Calculated properties

At the PET-OMat-S (machine-learned potential) level, a (11-20) slab of epsilon-NNi3 (film thickness 6.8 Å) shows a surface energy of 1.82 J/m².
According to DFT (LDA), Au4SnGeSb2 (space group Imma) has a density of states within about 0.4 eV of the Fermi level of 0.421 states/eV per atom.
According to TM, copper substituting for rhodium in InMg3Rh3 (space group R-3m, #166) (1/12 substitution) has a density of states within about 0.4 eV of the Fermi level of 0.294 states/eV per atom.
At the GAM level, ordered Sn0.6Ge0.4 (space group I-4m2, #119) shows a density of states within about 0.4 eV of the Fermi level of 0.071 states/eV per atom.
According to DFT (LDA), Cu2Mg4Zn (space group R-3m, #166) has a density of states within about 0.2 eV of the Fermi level of 0.298 states/eV per atom.
According to DFT-r2SCAN, the (100) surface of PuPt2Si2 (space group P4/nmm) (6.3 Å film) (remark: not the ground state) has a net moment of 1.10 μB per atom.
At the DFT-PBEsol level, Br4Cs2I2Sn (space group I4/mmm, #139) (remark: doubtful) shows a hole mass (harmonic mean over directions) of 0.882 m_e.
At the DD-r²SCANH level, GaHO3S (space group P-1, #2) shows a theoretical band gap of 7.53 eV.
At the DFT-PBEsol level, CLaSi2Ta2 (space group P4/mmm, #123) shows a density of states within about 0.4 eV of the Fermi level of 0.525 states/eV per atom.
According to DFT-PBEsol, neutral chromium on the cobalt site in CoCr2 (space group I4/mmm, #139) (Co-rich environment, 27 atoms per supercell) has a defect formation energy of 0.95 eV.
At the DFT-r2SCAN level, cadmium substituting for silicon in B20 CoSi (space group P2_13, #198) (1/16 substitution) shows a substitution energy of 2.99 eV.
At the DFT-r2SCAN level, silicon substituting for nitrogen (site 3 of 4) in GaN6Sc5 (space group P4/mmm, #123) (16.7% Si-doped) shows a theoretical gap between filled and empty levels of 0.000 eV.
At the PBEsol+DMFT level, a thin (10-10)-oriented layer of Fe2Ge (thickness t ≈ 11 Å) shows a theoretical band gap of 0.00 eV.
According to DFT-PBEsol, a (1 0 0) slab of F6K2NaSc (space group I4/m, #87) (film thickness 11.9 Å) has a theoretical band gap of 5.08 eV.
According to HSE12s, a (1 0 0) slab of ordered AlP0.4Sb0.6 (space group I-4m2, #119) (film thickness 8.3 Å) has an ionization potential of 5.27 eV.
According to PET-OMat-S (machine-learned potential), aluminum substituting for cadmium in CdHgMg2Se4 (space group P3m1, #156) (1/4 substitution) has a substitution energy of -0.15 eV.
According to MS-PBEl, neutral tellurium on the scandium site (site 1 of 2) in C2SbSc4Te (space group P-6m2, #187) (32-atom cell, chemical potentials of the pure elements) (remark: doubtful: it includes the strain energy of another functional's geometry) has a defect formation energy of 4.04 eV.
According to DFT-r2SCAN, a (0 1 0) slab of MgO3Ti (space group P-1, #2) (film thickness 9.7 Å) has an ionization potential of 7.56 eV.
According to DFT-r2SCAN, neutral tin on the lead site (site 2 of 2) in CdPb2SnTe4 (space group P4mm, #99) (32-atom supercell) has a mean outward shift of the defect site's first shell of neighbours of -0.044 Å and a largest shift of a host atom of 0.093 Å.
At the HISS+SOC level, a (0 1 0) slab of Cd2Pb4S3Se3 (space group C2/m, #12) (film thickness 6.2 Å) (remark: doubtful: the k-points may have missed a band edge, or a crossing of bands) shows a theoretical band gap of 0.21 eV.
At the MACE-MPA-0 (machine-learned potential) level, AgNiPt2 (space group P4/mmm, #123) shows a lowest optical phonon at the zone centre (negative if imaginary) of 68.45 cm⁻¹.
At the r²SCAN+D3(BJ)-ATM level, an ultrathin sheet of H3NaO2 (space group Pbca, #61) (2-layer) shows an electron affinity of 0.88 eV.
At the DFT-r2SCAN level, a (0 0 1) slab of Rh3Sb4Sr2 (space group Fmmm, #69) (film thickness 19.9 Å) shows a mean distance to the nearest neighbour of 2.782 Å, a distance between the film's outermost nuclei of 17.59 Å and a shortest distance between two atoms of 2.583 Å.
According to DFT-r2SCAN, a (0 1 0) slab of O4TiW (space group P2_12_12, #18) (film thickness 9.9 Å) has a theoretical band gap of 0.56 eV.
According to PET-MAD-S 1.6 (machine-learned potential), Hg3InMg3Tl2Y3 (space group Imm2, #44) has an energy of formation of -0.42 eV per atom.
According to DFT-PBEsol, CrMoRu6 (space group P-6m2) has a bulk modulus of 326 GPa.
According to PET-OMat-S (machine-learned potential), Fe6GaGe (space group Amm2) has a volume of 12.1 Å³ per atom.
At the DFT-HSE06 level, GaPd9Sn2 (space group P4/mmm, #123) shows an elastic constant C33 of 208.3 GPa, an elastic constant C44 of 72.94 GPa and a Poisson's ratio (Hill average) of 0.359.
At the DFT-PBEsol level, a neutral indium vacancy defect (site 4 of 4) in As7Ga4In4Sb (space group Pm, #6) (32-atom cell, chemical potentials of the pure elements) (remark: doubtful) shows a defect formation energy of 2.80 eV.
According to HSE06+D3, an ultrathin sheet of At (space group Cmce, #64) (1-layer slab) has an electron affinity of 4.70 eV.
According to DFT-r2SCAN, a (11-20) slab of Cu2NiSr (space group R-3m, #166) (film thickness 8.2 Å) has a surface energy of 1.19 J/m².
According to r²SCAN+SOC, CsF2 (space group I4/mmm) has a volume of 21.1 Å³ per atom.